Calculated properties

non-crystalline InGaZnO₄, O atom (bonded to 2 In and 1 Ga; to 3 In and 1 Ga without the defect; 2.89 Å from the defect) at an O vacancy holding one H (charge -1; as H on metal; the missing O was bonded to 1 In, 2 Ga and 1 Zn; nearest metals Ga at 2.0 Å, Zn at 2.0 Å, Ga at 2.2 Å, In at 2.4 Å and Zn at 3.3 Å) by LAK on r2SCAN geometries (remark: such values missed their lab check; a learned potential made the glass; it may ionize in a larger cell; metals trap two of the electrons, and in HSE06 such forms are almost never as stable as charge +1) → quadrupole coupling C_Q of ¹⁷O -4.73 MHz
HfF₄(100), reaction Hf(C2H5)3* + F* + Zn(C2H5)2(g) → Hf(C2H5)4* + ZnF(C2H5)(g) at a top Hf atom (originally bonded to 6 F), 1.52 nm² slab cell by rev-vdW-DF2//r2SCAN+rVV10 (remark: not checked against measurements) → reaction energy of the ligand's uptake 2.57 eV
adsorbate-free Mo(110), O atom (bonded to C, and to 2 Mo of the surface) of intact adsorbed RuCpEt(CO)2, surface coverage 0.89 nm⁻² by r2SCAN on r2SCAN+rVV10 geometries → Bader charge of O (ground state) -1.17 e, Bader charge of O (with the core hole, counting its charge) -0.77 e, adsorbate's gain of Bader electrons with the core hole (which overstates the charge transfer) 0.81
trimethyl(pyrrolidino)silane adsorbed on Si(100)-(2×1), with one OH and one H on each dimer, and every OH on the same side of the row, coverage 0.85 per nm², intact by r2SCAN+rVV10 (remark: not checked against measurements) → adsorption energy (negative if bound) -0.89 eV
amorphous In-Ga-Zn oxide (In:Ga:Zn = 1:2:1), O atom (of those within 4 Å) whose 1s level changes most at an O vacancy holding one H (charge +1) by r2SCAN ΔSCF (remark: not checked against measurements; a learned potential made the glass; some sites include a lasting rearrangement of the glass) → scatter (1σ) of the core-level O 1s binding-energy shift (over 12 sites) 0.34 eV
gas-phase dissociation Si(nPr)(OMe)3⁺ → Si(OMe)3⁺ + nPr by ωB97M-V//ωB97X-D3(BJ) (remark: not checked against measurements) → dissociation energy at 0 K 1.10 eV
amorphous indium gallium zinc oxide with an atomic ratio of In:Ga:Zn = 1:3:2, In atom (bonded to 6 O at 2.05 to 2.46 Å), undefected host, quenched structure no. 7 by DFT (r2SCAN) (remark: such values missed their lab check, which had only other elements; a learned potential made the glass; the sign means little, as η is near 1) → quadrupole coupling C_Q of ¹¹⁵In 289 MHz, field-gradient asymmetry η 0.94
the reaction cyclo[C(CH2CH3)(SiCl2)CHCHCHCH]* → (EtCp)* + SiCl2* on Ni/Si-terminated NiSi(111) by harmonic transition-state theory on optB88-vdW//rev-vdW-DF2 (remark: the same calculation in rev-vdW-DF2 missed its lab check on barriers; a lower path, on which other bonds change too, may exist; a much lower path may exist) → log10 of the forward rate constant in s⁻¹ (200 °C) -3.6, log10 of the forward rate constant in s⁻¹ (300 °C) -0.5, log10 of the forward rate constant in s⁻¹ (400 °C) 1.6, log10 of the backward rate constant in s⁻¹ (300 °C, per site at unit coverages) -5.7